{"formula": "volume diffusion of copper in rhodium", "xc": "RPBE", "remark": "the same calculation in r2SCAN missed its lab check", "activation energy including any defect formation [eV]": 3.21}
{"formula": "Ge diffusion along the Σ11 (113)[1-10] symmetric tilt grain boundary in fcc Cu", "xc": "RPBE", "remark": "the same calculation in r2SCAN missed its lab check", "activation energy including any defect formation (along [1-10]) [eV]": 1.06, "activation energy including any defect formation (along [33-2]) [eV]": 1.45, "activation energy in the easiest direction minus the bulk's [eV]": -0.45, "activation energy in the easiest direction minus the bulk's, plus the segregation energy [eV]": -0.57}
{"formula": "Ag diffusion along the Σ5 (210)[001] symmetric tilt grain boundary in fcc Ir", "xc": "PBEsol", "remark": "the same calculation in r2SCAN missed its lab check", "activation energy including any defect formation (along [001]) [eV]": 3.45, "activation energy including any defect formation (along [1-20]) [eV]": 3.56, "activation energy in the easiest direction minus the bulk's [eV]": -0.96, "activation energy in the easiest direction minus the bulk's, plus the segregation energy [eV]": -1.94}
{"formula": "Nb diffusion in bulk Ru", "xc": "RPBE", "remark": "the same calculation in r2SCAN missed its lab check", "activation energy including any defect formation [eV]": 4.72}
{"formula": "O diffusion along the Σ19 (116)[1-10] symmetric tilt grain boundary in bcc W", "xc": "RPBE", "remark": "the same calculation in r2SCAN missed its lab check", "activation energy including any defect formation (along [1-10]) [eV]": 0.95, "activation energy including any defect formation (along [33-1]) [eV]": 3.21, "activation energy in the easiest direction minus the bulk's [eV]": 0.75, "activation energy in the easiest direction minus the bulk's, plus the segregation energy [eV]": -2.58}
{"formula": "S diffusion along the coincidence interface of Mo(001) with TiN(001)", "case": "matched at 8:9 surface cells, rotated by 45°, TiN strained by -0.7% and -0.7%", "xc": "r²SCAN", "remark": "this method missed its lab check; an idealized interface", "activation energy including any defect formation (along [010]) [eV]": 1.96, "activation energy including any defect formation (along [-100]) [eV]": 1.96, "activation energy in the easiest direction minus the bulk's [eV]": -0.93, "activation energy in the easiest direction minus the bulk's, plus the segregation energy [eV]": -3.72}
{"formula": "Si diffusion along the Σ11 (332)[1-10] symmetric tilt grain boundary in fcc Al", "xc": "r²SCAN", "remark": "this method missed its lab check", "activation energy including any defect formation (along [1-10]) [eV]": 0.73, "activation energy including any defect formation (along [11-3]) [eV]": 1.34, "activation energy in the easiest direction minus the bulk's [eV]": -0.62, "activation energy in the easiest direction minus the bulk's, plus the segregation energy [eV]": -0.92}